Simulation summary

CsTlHg2Se4 (I222)
functional: an optimally tuned hybrid (PBE-based)
optimally tuned αSR: 29.6 %
quadratic spread of the Wannier function used to tune the functional: 2.82 Å²

ordered Mg0.6Hg0.4Se (Imm2, no. 44), temperature: 300
functional: Boltzmann equation in the hybrid HSE06
anisotropy factor κ_lat(max)/κ_lat(min) at T = 300 K from the BTE with the HSE06 hybrid functional: 1.90
average phonon broadening relative to mode frequency at 300 K from the BTE with the HSE06 hybrid functional: 2.80 %
relative coherence contribution to the lattice thermal conductivity at 300 K (BTE, HSE06): 7.00 %

ZnIrF6 (R-3, no. 148)
functional: DFT-r2SCAN
shear modulus of elasticity: 24 GPa
Young's modulus: 60 GPa

Ba2Ag3Hg2 (Cmcm)
functional: DFT-r2SCAN
density: 8.23 g cm⁻³
decomposition energy (negative if stable): 28 meV atom⁻¹
E_coh: 2.30 eV per atom
density of states at the Fermi energy: 0.50 per eV per atom

ZnCo2O4 (Fd-3m)
functional: r²SCAN+U
r2SCAN+U BTE 4ph share of heat-carrying phonon scattering at T = 300 K: 3.6 %
enhancement of lattice thermal conductivity by isotopic purification at 300 K (r2SCAN+U): 4.29 %

Ti2SnO6 (P-31m)
functional: DFT-r2SCAN
phonon thermal conductivity κph in the direction where it is highest, from the Boltzmann equation with r2SCAN at 300 K: 7.98 W m-1 K-1

La3BiO6 (I2_13, no. 199)
functional: DFT-HSE06
calculated direct gap Eg^dir: 3.88 eV

CaZn2As2 (P-3m1, no. 164)
functional: AMSET without the carriers' screening of phonons (r²SCAN's bands fitted to HSE06's, with spin-orbit coupling)
Fröhlich scattering fraction for electrons in the impurity-free crystal at 600 K: 88 %
n-type power factor anisotropy at 600 K (AMSET, best-axis peak over worst-axis value at the same doping): 7.1
n-type PF_max at 600 K (AMSET, best axis): 46.9 μW/(cm K²)
electrical conductivity at an electron concentration of 10¹⁹ cm⁻³ and 600 K (AMSET): 113 S/cm
electron drift mobility μ computed using AMSET at a carrier density of 10¹⁹ cm⁻³ and 600 K: 71 cm² V⁻¹ s⁻¹

Cu3PTe4 (Pmn21)
functional: r²SCAN+rVV10
density: 6.05 g cm⁻³
decomposition energy (negative if stable): 61 meV atom⁻¹
E_coh: 3.26 eV per atom

InGaSeS2 (010) (Cmc2_1, no. 36)
functional: DFT-r2SCAN
E_vac − E_VBM: 6.78 eV

LiGaTeS (Pna21), temperature: 600, bands: hse06, carriers: electrons, doping: 19
functional: r²SCAN's bands fitted to HSE06's (with spin-orbit coupling)
SOC-included HSE06 gap of the input bands: 3.01 eV

HfTi5N5 (Cm, no. 8), wavelength: 496, thickness: 10
functional: r²SCAN, from the optical spectrum
plasma frequency of the conduction electrons: 3.32 eV

Zr5O2 (C2/c, no. 15)
functional: DFT-r2SCAN
second-highest principal plasma energy divided by the highest: 0.74
solar absorptance of a flat surface: 46 %
visible light transmission (VLT) at 10 nm film thickness: 23 %
−ε′/ε″ (633 nm): 0.00
power reflection coefficient at 633 nm: 50 %
absolute reflectance anisotropy between polarizations at 633 nm: 4 points

Ba2Al (100) (C2/m, no. 12)
functional: r²SCAN+rVV10
work function φ: 2.54 eV

NpNiRu (Imma)
functional: DFT-r2SCAN
bulk modulus K: 150 GPa

ordered In0.75Al0.25As (P-43m, no. 215)
functional: DFT-HSE06
calculated direct gap Eg^dir: 1.04 eV

rhombohedral GeSe (01-12) (R3m, no. 160)
functional: r²SCAN+D4
surface formation energy: 0.32 J/m^2

In2V2O7 (C2/m, no. 12)
functional: r²SCAN+U, with HSE06's ε∞
εs: 33.7

perovskite NaSbO3
functional: DFT-r2SCAN
phonon thermal conductivity κph in the direction where it is highest, from the Boltzmann equation with r2SCAN at 300 K: 8.88 W m-1 K-1

Nb2CP MAX phase
functional: DFT-r2SCAN
energy width of the hyperbolic regime: 0.00 eV
chroma √(a*² + b*²): 4
perceptual lightness L*: 76.1
CIELAB red–green component: 2
CIE b*: 3
minimum plasma frequency over polarization directions: 4.99 eV

MgCuSb (410) (Pnma, no. 62)
functional: DFT-r2SCAN
E_vac − E_VBM: 4.31 eV

defect chalcopyrite CdAl2Se4 (I-4, no. 82)
functional: DFT-HSE06
valence band complexity factor Nv*K* from HSE06: 2.1
hole mass mh along the lowest-mass direction with the HSE06 hybrid functional: 1.31 m₀
HSE06 hole effective mass along the heaviest direction: 1.38 m₀
minimum same-k energy spacing between the topmost valence band and the next near the valence band maximum in HSE06: 0.02 eV
assured HSE06 complexity factor for holes: 1.9
assured HSE06 hole DOS effective mass: 1.94 m₀

YZr2N3 (I4/mmm, no. 139)
functional: phonons alone in r²SCAN, at 300 K
r2SCAN electron mean free path at 300 K, including any spin-orbit correction: 5.2 nm
intrinsic (phonon-limited) resistivity ρe-ph at T = 300 K (r²SCAN plus SOC correction, if any): 22.60 μΩ·cm

Cu3(PO4)2 (P-1, no. 2)
functional: Boltzmann equation in r²SCAN+U
relative contribution of phonon coherences to the lattice thermal conductivity at 300 K (BTE, r2SCAN+U): 6.21 %
average frequency-normalised phonon broadening at 300 K from r2SCAN+U Boltzmann transport calculations: 2.28 %